Calculated properties

transition-state theory on HSE06-D3(BJ)//r²SCAN+rVV10 with a CCSD(T) cluster correction gives the etch step (*N)2Si(OH)2 + H2O(g) + H2O(g) → (*N)Si(OH)3 + *NH + H2O(g) (H2O breaking the Si-N back bond, with a second H2O as the proton's relay; once the site has reacted with 1 H2O) on β-Si3N4(10-10) with 4.5 NH2 and 4.5 NH per nm² (1.32 nm² cell) (remark: r2SCAN+rVV10 missed its lab check on barriers) a log base 10 of the per-second reaction rate constant of the adsorbed species at 25 °C of -35.2, a log base 10 of the per-second reaction rate constant of the adsorbed species at 250 °C of -15.4 and a log base 10 of the per-second reaction rate constant of the adsorbed species at 600 °C of -4.9.
transition-state theory on ωB97M-V//r²SCAN+rVV10 with a CCSD(T) cluster correction gives the etch step (*O)3Si(OH) + HF(g) + HF(g) → (*O)2SiF(OH) + *OH + HF(g) (HF breaking the Si-O back bond, with a second HF as the proton's relay) on OH-terminated a-SiO2, 4.1 OH/nm² (Si site with initial Si–O bond lengths of 1.60, 1.63, 1.64 and 1.64 Å, cell area 1.45 nm²) (remark: r2SCAN+rVV10 missed its lab check on barriers; one patch of a glass that a learned potential made; one site of one small amorphous model; the surface is metastable, as it has a lower form) a log10 of the kinetic constant in s⁻¹ for the adsorbed molecule passing over the barrier at 25 °C of -11.6, a log10 of the kinetic constant in s⁻¹ for the adsorbed molecule passing over the barrier at 250 °C of -1.5 and a log10 of the kinetic constant in s⁻¹ for the adsorbed molecule passing over the barrier at 600 °C of 3.9.
transition-state theory on ωB97M-V//r²SCAN+rVV10 predicts that the reaction PHC(CH3)3* → PH2* + CH2C(CH3)2(g) (β-hydride elimination; the group's β H atom goes to the P atom that bore the alkyl) at the two atoms of one dimer (Si-PHC(CH3)3 and Si-H) on Si(001)-(2×1):H surface, apart from the reacting sites (2.36 nm² surface cell) (remark: not checked against measurements; a lower path may exist; a structure isn't fully relaxed) has a log₁₀ of the first-order rate constant for barrier crossing at 400 °C, in s⁻¹ of -7.5, a log₁₀ of the first-order rate constant for barrier crossing at 600 °C, in s⁻¹ of -2.4, a log₁₀ of the first-order rate constant for barrier crossing at 800 °C, in s⁻¹ of 0.8 and a log₁₀ of the first-order rate constant for barrier crossing at 1000 °C, in s⁻¹ of 3.0.
transition-state theory on r²SCAN+rVV10 gives the etch step (*Ge)SiF3 → *GeF + SiF2(g) (SiF2 leaving) on Ge(111) with a single hydrogen atom chemisorbed on each first-layer germanium atom (1.25 nm² surface cell) (remark: this method missed its lab check on barriers; the products lie above the transition state; the saddle may be that of another motion) a base-10 logarithm of the rate constant k (s⁻¹) for crossing the activation barrier at 25 °C of -33.9, a base-10 logarithm of the rate constant k (s⁻¹) for crossing the activation barrier at 250 °C of -13.2 and a base-10 logarithm of the rate constant k (s⁻¹) for crossing the activation barrier at 600 °C of -2.1.